Task: estimate the HSE06 result for a (100)-cut slab of In8Se (approx. thickness 11 Å, Al instead of the outermost In).
Answer: work function 4.1 eV

Task: estimate the HSE06 result for tetragonal NbPdTiZn (110) in P4mm, #99 (thickness t = 4.0 Å).
Answer: work function 4.0 eV

Task: estimate the LDA result for a (010) film of In5Ge (about 8 Å thick, with Al for the outermost In).
Answer: work function 4.3 eV

Q: What does HSE06 give for tetragonal BaCaPt (100) in P4/nmm, #129 (thickness t = 7.1 Å)?
A: The work function is 2.6 eV.

Task: estimate the HISS result for orthorhombic Ge3Y (110) in Cmcm, #63 (thickness t = 7.8 Å).
Answer: work function 3.2 eV

Task: estimate the PBEsol result for CsCl-type CaHg (110) in Pm-3m, #221 (thickness t = 10.5 Å).
Answer: work function 3.3 eV

Q: What does PBEsol give for a (110)-cut slab of InPt2Sc (approx. thickness 7 Å, Cd instead of the outermost In) (remark: doubtful)?
A: The work function is 4.5 eV.

Task: estimate the r2SCAN result for tetragonal In3Sn (100) in I4/mmm, #139 (thickness t = 9.4 Å).
Answer: work function 4.1 eV

Task: estimate the PBEsol result for hexagonal Mg6Sr2Zn3 (10-10) in P-62m, #189 (thickness t = 7.4 Å).
Answer: work function 3.4 eV

Q: What does r2SCAN-L give for rhombohedral In2NbSe6Ta2 (10-11) in R32, #155 (thickness t = 10.1 Å)?
A: The work function is 4.2 eV.

Task: estimate the LDA result for hexagonal Pd6SnTe2 (10-10) in P-62m, #189 (thickness t = 19.3 Å).
Answer: work function 4.8 eV

Task: estimate the r2SCAN result for monoclinic Fe2Pt2V (100) in C2/m, #12 (thickness t = 8.9 Å) (remark: doubtful).
Answer: work function 4.3 eV

Task: estimate the HSE06 result for tetragonal SnZr2 (100) in P4/nmm, #129 (thickness t = 8.1 Å).
Answer: work function 3.8 eV

Task: estimate the r2SCAN result for a (100) film of SrInP (about 7 Å thick (on the ordered crystal's own axes), with Ba for the outermost Sr).
Answer: work function 3.3 eV

Task: estimate the PBEsol result for tetragonal BaPt4Si4 (001) in I4/m, #87 (thickness t = 9.2 Å).
Answer: work function 4.3 eV

Task: estimate the PBEsol result for trigonal CHf6N2 (11-20) in P-31m, #162 (thickness t = 5.6 Å).
Answer: work function 3.4 eV

Task: estimate the PBEsol result for the (101) surface of Ti3Ru2Cu in P4/mmm (8.7 Å film).
Answer: work function 3.7 eV

Q: What does AM05 give for orthorhombic CN4Zr5 (010) in Immm, #71 (thickness t = 6.9 Å)?
A: The work function is 2.4 eV.

Q: What does AM05 give for hexagonal Pt3V (0001) in P6_3/mmc, #194 (thickness t = 8.9 Å)?
A: The work function is 5.3 eV.

Task: estimate the HSE06 result for a (010)-cut slab of C6NbSc3Ta2 (film thickness ca. 14 Å, Miller–Bravais indices {11-20} in the hexagonal parent, Hf substitution at the outermost Sc positions).
Answer: work function 4.0 eV

Task: estimate the r2SCAN result for triclinic Ag8Cu (001) in P-1, #2 (thickness t = 18.3 Å).
Answer: work function 4.1 eV

Task: estimate the WC result for the (001) surface of TiMnSb in P4/nmm (12.1 Å film).
Answer: work function 3.6 eV

Q: What does BLYP give for D019 Ir3W (10-10) (thickness t = 19.0 Å)?
A: The work function is 4.7 eV.

Q: What does PBEsol give for orthorhombic Hf3MnZr2 (100) in Cmmm, #65 (thickness t = 9.7 Å)?
A: The work function is 4.1 eV.

Task: estimate the r2SCAN result for tetragonal Ag8Sn (001) in I4/mmm, #139 (thickness t = 4.1 Å) (remark: doubtful).
Answer: work function 4.2 eV

Task: estimate the PBEsol result for a (100) film of SrScIn (about 7 Å thick (on the ordered crystal's own axes), with Sn for the outermost In).
Answer: work function 3.2 eV

Task: estimate the HSEsol result for tetragonal AlAuTa2 (110) in P4mm, #99 (thickness t = 8.0 Å).
Answer: work function 4.6 eV

Task: estimate the r2SCAN result for the (001) surface of BaPdIn in C2/m (5.7 Å film).
Answer: work function 2.1 eV

Q: What does WC give for orthorhombic AlCaGa2 (001) in Pnma, #62 (thickness t = 11.2 Å)?
A: The work function is 3.5 eV.

Task: estimate the r2SCAN+SOC result for orthorhombic PtTa8 (001) in Fmmm, #69 (thickness t = 20.5 Å).
Answer: work function 4.8 eV

Task: estimate the PBEsol result for rhombohedral Au3CuMg4 (11-20) in R-3m, #166 (thickness t = 4.6 Å).
Answer: work function 3.8 eV

Q: What does r2SCAN give for the (001) surface of Nb6WMo5 in Immm (13.6 Å film)?
A: The work function is 4.5 eV.